DFT results

monoclinic Ac2NSeBr (C2/m, #12) by r²SCAN+rVV10 => E_form -2.09 eV/atom
BaZn6Ge2 (P4/mmm) by r²SCAN => E_form -0.19 eV/atom
orthorhombic In3AuLa6 (Pnnm, #58) by r²SCAN => E_form -0.53 eV/atom
NbIrCuAl (F-43m) by r²SCAN => E_form -0.55 eV/atom
orthorhombic BiCd2O6As (Cmc2_1, #36) by r²SCAN => E_form -1.41 eV/atom
orthorhombic KCs3Te4 (Immm, #71) by r²SCAN+rVV10 => E_form -0.98 eV/atom
InHF (C2/m) by r²SCAN+rVV10 => E_form -1.19 eV/atom
orthorhombic Rh3Ni2Cr (Cmmm, #65) by r²SCAN => E_form -0.03 eV/atom
tetragonal C10H4Cl8N2Zn (P4_2nm, #102) by r²SCAN+rVV10 => E_form -0.25 eV/atom
cubic Al2MnV (F-43m, #216) by r²SCAN => E_form -0.29 eV/atom
hexagonal Ta2BAs (P6_3/mmc, #194) by r²SCAN => E_form -0.77 eV/atom
monoclinic YLaK2Te4 (P2/m, #10) by r²SCAN+rVV10 => E_form -1.70 eV/atom
orthorhombic iron arsenic sulfide (FeAsS) (Pmn2_1, #31) by r²SCAN => E_form -0.35 eV/atom
tetragonal GaPt5Ni2Y2 (P4/mbm, #127) by r²SCAN => E_form -0.87 eV/atom
hexagonal Pb3Zr5S (P6_3/mcm, #193) by r²SCAN => E_form -0.77 eV/atom
orthorhombic AgNdAs2 (Pnma, #62) by r²SCAN => E_form -0.90 eV/atom
hexagonal Ga3PdCa3Ge2 (P-62m, #189) by r²SCAN => E_form -0.69 eV/atom
orthorhombic Zn6PdRh5 (Cmmm, #65) by r²SCAN => E_form -0.48 eV/atom
orthorhombic AlCu4La (Cmmm, #65) by r²SCAN => E_form -0.28 eV/atom
cubic NbPa3Tl4O12 (Im-3m, #229) by r²SCAN => E_form -2.76 eV/atom
trigonal Zn10Cu6Ir (P-31m, #162) by r²SCAN => E_form -0.06 eV/atom
tetragonal NiMg14CuO16 (P4/mmm, #123) by r²SCAN+U => E_form -2.78 eV/atom
orthorhombic NbBi2CaO8 (Cmmm, #65) by r²SCAN => E_form -1.93 eV/atom
tetragonal Ir3RuY2P4 (P-4m2, #115) by r²SCAN => E_form -1.13 eV/atom
Y2Zn3Ga4Al (P-4m2) by r²SCAN => E_form -0.49 eV/atom
triclinic CaNa2S3 (P-1, #2) by r²SCAN => E_form -1.41 eV/atom
monoclinic Tm2ErTl3Te6 (C2/m, #12) by r²SCAN+rVV10 => E_form -1.21 eV/atom
tetragonal Al8Ni4Y (I4/mmm, #139) by r²SCAN => E_form -0.62 eV/atom
monoclinic PuLaBa2O6 (P2_1/c, #14) by r²SCAN => E_form -3.30 eV/atom
Cu2SnTe2 (C2/c) by r²SCAN+rVV10 => E_form -0.04 eV/atom
tetragonal In4AsS3 (I4/mmm, #139) by r²SCAN => E_form -0.51 eV/atom
monoclinic Al7Ga3 (C2/m, #12) by r²SCAN => E_form 0.06 eV/atom